Crystal & Space group & Theory & V/N [Å^3/atom] \\
\hline
FrTlInCl$_3$ & Cmmm & r²SCAN+SOC & 37.7 \\